First-principles data

antiperovskite CInLa₃, (110) surface, top layer a half layer of La, then LaInC by r2SCAN meta-GGA → outward relaxation of surface La atoms relative to the slab center -0.47 Å
BaO₆Ta₂ (space group Pbam), (010) surface, top layer a half layer of Ba, then O by r2SCAN meta-GGA → outward relaxation of surface Ba atoms relative to the slab center -0.58 Å
BaCu₂Ga (space group R3̄m), (101̄4) surface, top layer Cu, then BaGa by r2SCAN meta-GGA → outward relaxation of surface Cu atoms relative to the slab center -0.39 Å
Ge₃Ta₅ (space group I4/mcm), (101) surface, top layer Ta, then Ge by r2SCAN meta-GGA → outward relaxation of surface Ta atoms relative to the slab center -0.49 Å
PdF2 (space group Pa-3), (100) surface, ending in F over Pd by r2SCAN meta-GGA → outward relaxation of surface F atoms relative to the slab center -0.07 Å
As₂CuTm (space group P4/nmm), (100) surface, top layer As2CuTm, then As2CuTm by r2SCAN meta-GGA → outward relaxation of surface Tm atoms relative to the slab center -0.27 Å, outward relaxation of surface Cu atoms relative to the slab center -0.34 Å
CuLa₃ (space group Cmcm), (010) surface, top layer La, then 2 La by r2SCAN meta-GGA → outward relaxation of surface La atoms relative to the slab center -0.40 Å
CaCu₂O₄ (space group Pmna), (111) surface, top layer O, then Cu by r2SCAN meta-GGA → outward relaxation of surface O atoms relative to the slab center -0.16 Å
Ir₃Y₅ (space group P6₃/mcm), (0001) surface, top layer a half layer of Y, then Y₃Ir₃ by r2SCAN meta-GGA → outward relaxation of surface Y atoms relative to the slab center 0.01 Å
PdYZn (space group Pnma), (210) surface, top layer Pd, then Y by r2SCAN meta-GGA → outward relaxation of surface Pd atoms relative to the slab center -0.19 Å
Ca₂CuPd (space group P2₁/m), (001) surface, top layer Ca, then Pd by r2SCAN meta-GGA → outward relaxation of surface Ca atoms relative to the slab center -0.22 Å
ordered Hf₀.₅Ti₀.₅N (space group P4/mmm), (100) surface, top layer a half layer of HfN, then TiN by r2SCAN meta-GGA → outward relaxation of surface Hf atoms relative to the slab center -0.18 Å, outward relaxation of surface N atoms relative to the slab center -0.09 Å
As₂Co (space group P2₁/c), (100) surface, top layer As, then Co by r2SCAN meta-GGA → outward relaxation of surface As atoms relative to the slab center -0.19 Å
LaScC (space group Pmmn), (001) surface, ending in La over C by r²SCAN+rVV10 → outward relaxation of surface La atoms relative to the slab center -0.04 Å
Fe₃Sc₂Si (space group P6₃/mmc), (0001) surface, top layer a half layer of Si, then Sc by r2SCAN meta-GGA → outward relaxation of surface Si atoms relative to the slab center -0.15 Å
AgGaGeSe4 (space group I-4), (100) surface, ending in half a plane of Se over half a plane of Se and AgGaGe by r²SCAN+rVV10 → outward relaxation of surface Se atoms relative to the slab center 0.17 Å